Computed values

Al2 Ca1 F2 O8 P2 [C2] was studied in r2SCAN+U, where its crystal density equals 3.25 g/cm³ and its energy relative to the most stable decomposition products equals 13 meV per atom.

Hg1 Mg3 Pt2 [P4/mmm] was studied in r2SCAN, where its crystal density equals 10.73 g/cm³, its energy relative to the most stable decomposition products equals 4 meV per atom, its cohesive energy E_c equals 3.51 eV per atom and its electronic DOS g(E_F) equals 0.26 per eV per atom.

As measured, V2GaC (P63/mmc) has a density of 6.39 g/cm³ (theoretical density from lattice parameters). MAX-phase V2GaC was studied in r2SCAN, where its crystal density equals 6.47 g/cm³, its energy relative to the most stable decomposition products equals -62 meV per atom, its cohesive energy E_c equals 5.52 eV per atom and its electronic DOS g(E_F) equals 0.58 per eV per atom.

As1 P1 Si1 Zn1 [I212121] was studied in r2SCAN+rVV10, where its crystal density equals 4.14 g/cm³, its energy relative to the most stable decomposition products equals 8 meV per atom and its cohesive energy E_c equals 3.60 eV per atom.

Within r2SCAN+rVV10, wurtz-stannite Li2CdSnS4 is found to have a crystal density of 3.45 g/cm³, an energy relative to the most stable decomposition products of -11 meV per atom and a cohesive energy E_c of 3.55 eV per atom.

Within r2SCAN, CuGeAsS [R3m] is found to have a crystal density of 5.03 g/cm³, an energy relative to the most stable decomposition products of -18 meV per atom and a cohesive energy E_c of 3.65 eV per atom.

Within r2SCAN, Ag2 Mg1 Se3 Si1 Te1 [Cm] is found to have a crystal density of 4.95 g/cm³, an energy relative to the most stable decomposition products of 85 meV per atom and a cohesive energy E_c of 3.27 eV per atom.

Within r2SCAN, Ca1 O3 Te1 [P21] is found to have a crystal density of 4.17 g/cm³, an energy relative to the most stable decomposition products of 16 meV per atom and a cohesive energy E_c of 4.69 eV per atom.

Within vdW-DF3-opt2, Bi2 Sr1 Te4 [R-3m] is found to have a crystal density of 6.81 g/cm³ and an energy relative to the most stable decomposition products of 37 meV per atom.

When Ca1 F6 Mn1 (R-3) is measured, the density is 3.07 g/cm³ (LiSbF6 type, powder, X-ray density). Within r2SCAN, Ca1 F6 Mn1 [R-3] is found to have a crystal density of 3.13 g/cm³, an energy relative to the most stable decomposition products of -38 meV per atom and a cohesive energy E_c of 4.62 eV per atom.

Au2 Mg3 Tm1 [Pmc21] was studied in r2SCAN, where its crystal density equals 8.45 g/cm³, its energy relative to the most stable decomposition products equals -2 meV per atom and its electronic DOS g(E_F) equals 0.42 per eV per atom.

C1 Pb1 Th2 [P63/mmc] was studied in r2SCAN, where its crystal density equals 11.06 g/cm³, its energy relative to the most stable decomposition products equals 15 meV per atom, its cohesive energy E_c equals 6.06 eV per atom and its electronic DOS g(E_F) equals 0.53 per eV per atom.

Within r2SCAN, Er1 Li1 Sn1 [P63mc] is found to have a crystal density of 7.22 g/cm³, an energy relative to the most stable decomposition products of -70 meV per atom and an electronic DOS g(E_F) of 0.18 per eV per atom.

Ga3 K2 [I4/mmm] was studied in r2SCAN+rVV10, where its crystal density equals 3.57 g/cm³, its energy relative to the most stable decomposition products equals -27 meV per atom and its cohesive energy E_c equals 2.42 eV per atom.

Within r2SCAN+U, Ba1 Ca1 O7 V2 [Pnma] is found to have a crystal density of 3.91 g/cm³ and an energy relative to the most stable decomposition products of 1 meV per atom.

Within r2SCAN, Tl2Ru2O7 pyrochlore is found to have a crystal density of 9.00 g/cm³, an energy relative to the most stable decomposition products of -6 meV per atom and a cohesive energy E_c of 4.37 eV per atom.

Within r2SCAN, Ba2 Bi3 In2 [C2/m] is found to have a crystal density of 7.00 g/cm³, an energy relative to the most stable decomposition products of 23 meV per atom, a cohesive energy E_c of 2.95 eV per atom and an electronic DOS g(E_F) of 0.19 per eV per atom.

Yb2Zn17 [R-3m] was studied in r2SCAN, where its crystal density equals 8.19 g/cm³, its energy relative to the most stable decomposition products equals -1 meV per atom and its cohesive energy E_c equals 1.76 eV per atom.

Within r2SCAN+U, In1 O6 V2 [P-1] is found to have a crystal density of 5.04 g/cm³ and an energy relative to the most stable decomposition products of 34 meV per atom.

Cd4 Hg1 Te5 [R3m] was studied in r2SCAN+rVV10, where its crystal density equals 6.18 g/cm³, its energy relative to the most stable decomposition products equals 2 meV per atom and its cohesive energy E_c equals 2.30 eV per atom.

Experimentally, NaTaO3 (perovskite type, Pnma) has a density of 7.119 g/cm³ (X-ray cell volume). tetragonal perovskite NaTaO3 was studied in r2SCAN+rVV10, where its crystal density equals 7.12 g/cm³, its energy relative to the most stable decomposition products equals 11 meV per atom and its cohesive energy E_c equals 6.51 eV per atom.

Ga1 K3 O3 [C2/m] was studied in r2SCAN, where its crystal density equals 3.15 g/cm³, its energy relative to the most stable decomposition products equals -34 meV per atom and its cohesive energy E_c equals 3.76 eV per atom.

Al2 P4 Sn1 Zn1 [I-42m] was studied in r2SCAN, where its crystal density equals 3.49 g/cm³, its energy relative to the most stable decomposition products equals 3 meV per atom and its cohesive energy E_c equals 3.69 eV per atom.

Pd2 Sr1 Zn9 [I41/amd] was studied in r2SCAN, where its crystal density equals 7.57 g/cm³, its energy relative to the most stable decomposition products equals 6 meV per atom, its cohesive energy E_c equals 2.29 eV per atom and its electronic DOS g(E_F) equals 0.49 per eV per atom.